SrNi2Si2 in Cmcm | DFT (r2SCAN) | elastic stiffness C44 51.0 GPa | elastic stiffness C55 18.2 GPa | elastic stiffness C66 93.5 GPa
TiK3F6 in P-1, no. 2 | r2SCAN+U | elastic stiffness C24 -2.4 GPa | elastic stiffness C25 0.7 GPa | elastic stiffness C26 2.5 GPa | elastic stiffness C34 5.6 GPa | elastic stiffness C35 14.3 GPa | elastic stiffness C36 0.3 GPa
NiCoMo2 in Pmm2, no. 25 | DFT (r2SCAN) | elastic stiffness C11 398 GPa | elastic stiffness C12 133 GPa | elastic stiffness C13 169 GPa | elastic stiffness C22 424 GPa | elastic stiffness C23 141 GPa | elastic stiffness C33 434 GPa
Cu2Bi5Rb3S10 in Pnnm, no. 58 | r2SCAN+rVV10 | elastic stiffness C44 17.7 GPa | elastic stiffness C55 28.7 GPa | elastic stiffness C66 16.5 GPa
Ga2FeSe2S2 in C2, no. 5 | DFT (r2SCAN) | elastic stiffness C44 36.8 GPa | elastic stiffness C55 16.8 GPa | elastic stiffness C66 36.1 GPa | elastic stiffness C15 0.6 GPa | elastic stiffness C25 -0.9 GPa | elastic stiffness C35 1.6 GPa
LaZr2Pt2 in I4/mmm | DFT (r2SCAN) | elastic stiffness C11 188 GPa | elastic stiffness C12 84.8 GPa | elastic stiffness C13 92.4 GPa | elastic stiffness C33 146 GPa | elastic stiffness C44 30.6 GPa | elastic stiffness C66 51.4 GPa
Pd6RhV2 in C2/m, no. 12 | DFT (r2SCAN) | elastic stiffness C11 251 GPa | elastic stiffness C12 154 GPa | elastic stiffness C13 140 GPa | elastic stiffness C22 259 GPa | elastic stiffness C23 156 GPa | elastic stiffness C33 254 GPa
Sr6IrC2N7 in P21212, no. 18 | DFT (r2SCAN) | elastic stiffness C44 20.5 GPa | elastic stiffness C55 26.5 GPa | elastic stiffness C66 32.4 GPa
MoDyO4Br in P-1, no. 2 | DFT (r2SCAN) | elastic stiffness C45 2.5 GPa | elastic stiffness C46 4.5 GPa | elastic stiffness C56 2.0 GPa
C12H26Cl2N2O4Pd in P-1, no. 2 | r2SCAN+rVV10 | elastic stiffness C11 33.6 GPa | elastic stiffness C12 11.8 GPa | elastic stiffness C13 12.5 GPa | elastic stiffness C22 22.2 GPa | elastic stiffness C23 10.1 GPa | elastic stiffness C33 27.0 GPa
PtIrBaGe2 in I-4m2, no. 119 | DFT (r2SCAN) | elastic stiffness C11 164 GPa | elastic stiffness C12 64.4 GPa | elastic stiffness C13 52.7 GPa | elastic stiffness C33 82.5 GPa | elastic stiffness C44 37.1 GPa | elastic stiffness C66 75.3 GPa
Rb2In2Te6O16 in P-1, no. 2 | DFT (r2SCAN) | elastic stiffness C24 0.2 GPa | elastic stiffness C25 -1.2 GPa | elastic stiffness C26 7.6 GPa | elastic stiffness C34 -1.0 GPa | elastic stiffness C35 -1.4 GPa | elastic stiffness C36 4.0 GPa